* La3Ir4Zn7 in No. 12: r2SCAN average volume per atom 19 Å^3/atom
* TaCoRuAl in No. 216: r2SCAN average volume per atom 14 Å^3/atom
* InNp2Cl8 in No. 12: r2SCAN+rVV10 average volume per atom 25 Å^3/atom
* LaMgAgZn in F-43m: r2SCAN average volume per atom 23 Å^3/atom
* Na2CePrS4 in P2/m: r2SCAN average volume per atom 25 Å^3/atom
* Sc4Ir5Ga in No. 123: r2SCAN average volume per atom 16 Å^3/atom
* LaCr(PO4)2 in No. 147: r2SCAN+U average volume per atom 12 Å^3/atom
* CsNaTlBr3 in P21/m: r2SCAN+rVV10 average volume per atom 35 Å^3/atom
* RhPtZnIn in No. 47: r2SCAN average volume per atom 15 Å^3/atom
* Ba2OSe in Cmc21: r2SCAN+rVV10 average volume per atom 32 Å^3/atom
* AgAu6Sn8 in No. 148: r2SCAN average volume per atom 24 Å^3/atom
* SrRu2GeAs in No. 107: r2SCAN average volume per atom 19 Å^3/atom